- GeSe<sub>2</sub> (C2/m): DFT-LDA calculated widest DOS gap near the Fermi level E<sub>F</sub> 0.767 eV, calculated energy separation between the highest filled and lowest empty states 0.767 eV [experiment: GeSe2 (amorphous): optical gap = 2.2 eV (optical absorption)]
- Ga<sub>7</sub>N<sub>3</sub>As<sub>4</sub> (R3): DFT (PBEsol) calculated widest DOS gap near the Fermi level E<sub>F</sub> 0.404 eV, calculated energy separation between the highest filled and lowest empty states 0.404 eV
- TiMo2S3Se3 (Cm): HSE06+D3(BJ) (remark: doubtful) calculated widest DOS gap near the Fermi level E<sub>F</sub> 0.573 eV
- Sc<sub>3</sub>Al<sub>3</sub>N<sub>2</sub>O<sub>6</sub> (C2/m), Y-for-Sc substitution (4-fold site), substituted fraction x = 1/6: r2SCANh calculated widest DOS gap near the Fermi level E<sub>F</sub> 4.069 eV, calculated energy separation between the highest filled and lowest empty states 4.069 eV
- thortveitite-type Sc2Ge2O7 (C2/m), Cu substituting for Ge, 16.7% Cu: r2SCAN meta-GGA calculated widest DOS gap near the Fermi level E<sub>F</sub> 3.497 eV, calculated energy separation between the highest filled and lowest empty states 0.654 eV
- Hg<sub>3</sub>ZnS<sub>4</sub> (P-43m), neutral vacancy on the S sublattice, 32-site supercell: optB88-vdW calculated widest DOS gap near the Fermi level E<sub>F</sub> 0.917 eV, calculated energy separation between the highest filled and lowest empty states 0.917 eV
- NiAl<sub>2</sub>O<sub>4</sub> (Imma): HSE06 hybrid DFT calculated widest DOS gap near the Fermi level E<sub>F</sub> 4.934 eV, calculated energy separation between the highest filled and lowest empty states 4.934 eV, largest local magnetic moment (spin contribution) 1.687 Bohr magnetons [experiment: NiAl2O4 (spinel, Fd-3m): optical gap = 3.34 eV (ceramic, 298 K, direct-transition plot, UV-Vis absorption)]
- Ba2AuP (R3m), S substituting for P, 1 in 7: r2SCAN+D3(BJ)-ATM calculated widest DOS gap near the Fermi level E<sub>F</sub> 1.002 eV, calculated energy separation between the highest filled and lowest empty states 0.000 eV
- MgCd<sub>2</sub>Zn<sub>3</sub>Se<sub>6</sub> (P3m1), neutral vacancy on the Se sublattice (site 5 of 6), 36-site supercell: HSE06 hybrid DFT calculated widest DOS gap near the Fermi level E<sub>F</sub> 1.831 eV, calculated energy separation between the highest filled and lowest empty states 1.831 eV
- Ca<sub>2</sub>CrTaO<sub>6</sub> (C2/m), Pb-for-Cr substitution, substituted fraction x = 1/4: DD-r2SCANH (remark: not the ground state; doubtful: the moment doesn't fit the electron count, so bands are partly filled on this k-mesh) calculated widest DOS gap near the Fermi level E<sub>F</sub> 1.762 eV, calculated energy separation between the highest filled and lowest empty states 0.000 eV, net spin magnetisation per cell 9.5 Bohr magnetons, largest local magnetic moment (spin contribution) 2.594 Bohr magnetons
- YSc4AlN6 (C2/m): mBEEF calculated widest DOS gap near the Fermi level E<sub>F</sub> 0.793 eV, calculated energy separation between the highest filled and lowest empty states 0.793 eV
- stannite ZnCu$_{2}$GeS$_{4}$, Fe incorporated on the Cu sublattice, substitution level 1/10: HISS (remark: doubtful) calculated widest DOS gap near the Fermi level E<sub>F</sub> 1.579 eV [experiment: undoped ZnCu2GeS4 (stannite, I-42m): band gap = 2.25 eV (300 K, direct)]